Computed values

Within MS-PBEl, the BiCuAuIn (11-20) surface [P3m1, #156] (film thickness 4.3 Å) (remark: doubtful) is found to have a DOS within ~0.2 eV of EF of 0.575 states/eV per atom.
the Bi4Y5Se (110) surface [I4/m, #87] (film thickness 20.6 Å) was studied in HSE06, where its DOS within ~0.2 eV of EF equals 0.247 states/eV per atom.